Simulation summary

clean W(110) surface, reaction MoCl5 → MoCl4* + Cl* at a full inhibitor layer of butanethiol (bound by BuSH → C4H9* + S* + ½ H2; 2.7 per nm²), 1.48 nm² cell, gas at 10 Pa by transition-state theory on optB88-vdW//r2SCAN+rVV10 (remark: not checked against measurements; its electronic state is in doubt; the inhibitors move aside, over an unknown barrier; with estimated vibrations) -> Arrhenius activation energy E<sub>a</sub> with the adsorbed state as initial state, T = 400 °C 0.24 eV, log10 of the rate constant from the adsorbed state in s⁻¹ at 400 °C 11.4, log10 of the backward rate constant (s⁻¹) at 400 °C 9.8, log10 of the forward rate per site in s⁻¹ at 400 °C, ignoring the reverse reaction 4.1
a-Ta<sub>2</sub>O<sub>5</sub> with an OH site density of 4.7 sites/nm², reaction O-H* + Ru(tmm)(CO)3 → O-Ru(CO)3(tmm·H)* (Ru(tmm)(CO)3 = tricarbonyl(trimethylenemethane)ruthenium) at a full inhibitor layer of acetic acid (bound by AcOH + OH* → C2H3O2* + H2O; 3.9 per nm²), less one molecule per cell,, 1.27 nm² cell, gas at 10 Pa by transition-state theory on r2SCAN+rVV10 (remark: not checked against measurements; one patch of a glass that a learned potential made; the slab has a lower form; with estimated vibrations) -> Arrhenius activation energy E<sub>a</sub> with the adsorbed state as initial state, T = 250 °C 1.05 eV, log10 A (s⁻¹), reaction from the adsorbed state, 250 °C 12.7, log10 of the rate constant from the adsorbed state in s⁻¹ at 250 °C 2.6, log10 of the backward rate constant (s⁻¹) at 250 °C 6.9, log10 of the forward rate per site in s⁻¹ at 250 °C, ignoring the reverse reaction -0.7
methylated amorphous SiO2 (a model of SiOCH), with 2.8 Si-CH3 and 1.4 OH per nm², carrying the product of Ru(chd)(CO)3 → Ru(chd)(CO)2* + CO, reaction Ru(chd)(CO)2* + H2 → Ru(chd)(CO)2(H2) (which leaves the surface), 1.45 nm² cell, gas at 10 Pa by transition-state theory on HSE06-D3(BJ)//r2SCAN+rVV10 (remark: not checked against measurements; one patch of a glass that a learned potential made; the slab may have a lower form) -> Arrhenius activation energy E<sub>a</sub> with the adsorbed state as initial state, T = 250 °C 0.34 eV, log10 of the rate constant from the adsorbed state in s⁻¹ at 250 °C 8.7, log10 of the backward rate constant (s⁻¹) at 250 °C 8.2, log10 k<sub>des</sub> (k<sub>des</sub> in s⁻¹) for the gaseous product at 250 °C 12.9, log10 of the reaction probability per surface collision at 250 °C -3.4
Cu(100), with half a layer of Cl in fourfold hollows (c(2×2)), reaction SiMe3(NMe2) → C5H14NSi* + H* (by C-H scission, on the surface's metal atoms; SiMe3(NMe2) = (dimethylamino)trimethylsilane), 1.01 nm² cell, gas at 10 Pa by transition-state theory on optB88-vdW//r2SCAN+rVV10 (remark: r2SCAN+rVV10 missed its lab check on sticking probabilities) -> Arrhenius activation energy E<sub>a</sub> with the adsorbed state as initial state, T = 250 °C 1.42 eV, log10 of the rate constant from the adsorbed state in s⁻¹ at 250 °C -2.3, log10 of the backward rate constant (s⁻¹) at 250 °C 5.4, log10 of the reaction probability per surface collision at 250 °C -12.9
amorphous HfO2 with 6.7 OH per nm², reaction O-H* + HfCp(NMe2)3 → O-Hf(C5H5)(NMe2)2* + HNMe2 (HfCp(NMe2)3 = (cyclopentadienyl)tris(dimethylamido)hafnium) at a full inhibitor layer of acetic acid (bound by AcOH + OH* → C2H3O2* + H2O; 6.7 per nm²), less one molecule per cell,, 1.19 nm² cell, gas at 10 Pa by transition-state theory on r2SCAN+rVV10 (remark: not checked against measurements; a surface atom is drawn up, over an unknown barrier; from a constrained structure, not a true saddle; one patch of a glass that a learned potential made; the top may be a constrained point on the way into the layer; with estimated vibrations) -> Arrhenius activation energy E<sub>a</sub> with the adsorbed state as initial state, T = 250 °C 2.46 eV, log10 A (s⁻¹), reaction from the adsorbed state, 250 °C 8.1, log10 of the rate constant from the adsorbed state in s⁻¹ at 250 °C -15.6, log10 of the reaction probability per surface collision at 250 °C -28.3
pristine TiN(100), reaction MoO2Cl2 → MoO2Cl* + Cl* at a full inhibitor layer of acetylacetone (enol) (bound by Hacac → C5H7O2* + ½ H2; 3.4 per nm²), 1.78 nm² cell, gas at 10 Pa by transition-state theory on r2SCAN+rVV10 (remark: not checked against measurements; the adsorbed precursor is ionized, so this holds only at about one per cell; with estimated vibrations) -> Arrhenius activation energy E<sub>a</sub> with the adsorbed state as initial state, T = 400 °C 1.21 eV, log10 A (s⁻¹), reaction from the adsorbed state, 400 °C 10.5, log10 of the rate constant from the adsorbed state in s⁻¹ at 400 °C 1.5, log10 of the forward rate per site in s⁻¹ at 400 °C, ignoring the reverse reaction -3.7
bare Ru(0001), reaction Hf(NEtMe)4 → C12H31HfN4* + H* (by C-H scission; Hf(NEtMe)4 = tetrakis(ethylmethylamido)hafnium) at a full inhibitor layer of 3-hexyne (bound by hexyne → C6H9* + ½ H2; 3.2 per nm²), 1.57 nm² cell, gas at 10 Pa by transition-state theory on optB88-vdW//r2SCAN+rVV10 (remark: not checked against measurements; with estimated vibrations) -> Arrhenius activation energy E<sub>a</sub> with the adsorbed state as initial state, T = 250 °C 1.97 eV, log10 of the rate constant from the adsorbed state in s⁻¹ at 250 °C -9.2, log10 of the backward rate constant (s⁻¹) at 250 °C 7.7, log10 of the reaction probability per surface collision at 250 °C -20.5
amorphous Si<sub>3</sub>N<sub>4</sub> surface with 4.3 NH<sub>2</sub> nm⁻² and 4.3 NH nm⁻², reaction PhCOOH → C7H5O2* + H* (by O-H scission, opening one of the surface's Si-N bonds; PhCOOH = benzoic acid), 1.16 nm² cell, gas at 10 Pa by transition-state theory on ωB97M-V//r2SCAN+rVV10 (remark: r2SCAN+rVV10 missed its lab check on sticking probabilities; its edge-sharing tetrahedra may be unusually reactive; one patch of a glass that a learned potential made; the saddle covers only part of the step; the slab has a lower form; with estimated vibrations) -> Arrhenius activation energy E<sub>a</sub> with the adsorbed state as initial state, T = 250 °C 0.48 eV, log10 of the rate constant from the adsorbed state in s⁻¹ at 250 °C 8.2, log10 of the backward rate constant (s⁻¹) at 250 °C 6.0, log10 of the forward rate per site in s⁻¹ at 250 °C, ignoring the reverse reaction 4.2
a-Al<sub>2</sub>O<sub>3</sub> with an OH site density of 7.2 sites/nm², reaction O-H* + Hf(NO3)4 → O-Hf(NO3)3* + HNO3, 1.11 nm² cell, gas at 10 Pa by transition-state theory on ωB97M-V//r2SCAN+rVV10 (remark: r2SCAN+rVV10 missed its lab check on sticking probabilities; includes a surface proton's move; one patch of a glass that a learned potential made; other bonds change too; the slab has a lower form) -> Arrhenius activation energy E<sub>a</sub> with the adsorbed state as initial state, T = 250 °C 1.09 eV, log10 of the rate constant from the adsorbed state in s⁻¹ at 250 °C 2.5
AlN(0001) with θ(NH<sub>2</sub>) = 0.75 and θ(NH<sub>3</sub>) = 0.25 per top-layer Al atom, reaction N-H* + Ru(EtCp)(NC4H4) → N-Ru(EtCp)* + pyrrole (Ru(EtCp)(NC4H4) = (ethylcyclopentadienyl)(pyrrolyl)ruthenium), 1.00 nm² cell, gas at 10 Pa by transition-state theory on r2SCAN+rVV10 (remark: this method missed its lab check on sticking probabilities; a higher saddle may lie on the way; other bonds change too; the polar slab has an unscreened field) -> Arrhenius activation energy E<sub>a</sub> with the adsorbed state as initial state, T = 250 °C 2.19 eV, log10 A (s⁻¹), reaction from the adsorbed state, 250 °C 13.6, log10 of the rate constant from the adsorbed state in s⁻¹ at 250 °C -7.5, log10 of the backward rate constant (s⁻¹) at 250 °C 6.8, log10 of the reaction probability per surface collision at 250 °C -18.6
Cu<sub>2</sub>O(100) slab with 5.6 bridge-bonded OH per nm² (native Cu oxide model), reaction MoCp2H2 → MoH(C5H5)2* + H* (MoCp2H2 = bis(cyclopentadienyl)dihydridomolybdenum), 1.43 nm² cell, gas at 10 Pa by transition-state theory on HSE06-D3(BJ)//r2SCAN+rVV10 (remark: r2SCAN+rVV10 missed its lab check on sticking probabilities; a lower path may exist) -> Arrhenius activation energy E<sub>a</sub> with the adsorbed state as initial state, T = 250 °C 2.11 eV, log10 of the rate constant from the adsorbed state in s⁻¹ at 250 °C -8.0, log10 of the backward rate constant (s⁻¹) at 250 °C -3.4, log10 of the forward rate per site in s⁻¹ at 250 °C, ignoring the reverse reaction -10.6
OH-terminated a-WO<sub>3</sub> (4.1 OH/nm²) as a model for tungsten native oxide, reaction Hf(NMe2)4 → HfC8H24N4(H2)* (in which the surface's O-H bond parts, with what it took from the surface in brackets; Hf(NMe2)4 = tetrakis(dimethylamido)hafnium) at a full inhibitor layer of (dimethylamino)trimethylsilane (bound by SiMe3(NMe2) + H* → SiC3H9* + C2H7N; 2.7 per nm²), less one molecule per cell,, 1.46 nm² cell, gas at 10 Pa by transition-state theory on HSE06-D3(BJ)//r2SCAN+rVV10 (remark: not checked against measurements; an unconfirmed saddle; one patch of a glass that a learned potential made; with estimated vibrations) -> Arrhenius activation energy E<sub>a</sub> with the adsorbed state as initial state, T = 250 °C 1.30 eV, log10 of the rate constant from the adsorbed state in s⁻¹ at 250 °C -3.0, log10 of the backward rate constant (s⁻¹) at 250 °C 4.6, log10 of the forward rate per site in s⁻¹ at 250 °C, ignoring the reverse reaction -10.6